Simulation summary

crystal, space group, method, remark, result
Mg2AlNbO6, R3, G0W0 with the Bethe-Salpeter equation (from r2SCAN), -, G0W0-BSE energy of the first direct exciton 4.97 eV; calculated exciton binding energy E_b accounted for in the optical band gap 1.38 eV
LuMoO4F, P21/c, G0W0 with the Bethe-Salpeter equation (from r2SCAN), -, G0W0-BSE energy of the first direct exciton 4.53 eV; calculated exciton binding energy E_b accounted for in the optical band gap 1.95 eV
pyrochlore Cd2Sb2O7, -, G0W0 with the Wannier-Mott model (from r2SCAN), with the binding by the Wannier-Mott model, G0W0-BSE energy of the first direct exciton 2.59 eV
AlMoO4F, C2/c, G0W0 with the Bethe-Salpeter equation (from r2SCAN), -, G0W0-BSE energy of the first direct exciton 4.55 eV; calculated exciton binding energy E_b accounted for in the optical band gap 2.45 eV